When LuTi2Ir2 (I4/mmm) is calculated with HSE06, the atomic volume is 18.8 Å³/atom.
When Hf$_{8}$Ir$_{4}$As$_{3}$P (Cm) is calculated with r2SCAN, the atomic volume is 18.5 Å³/atom.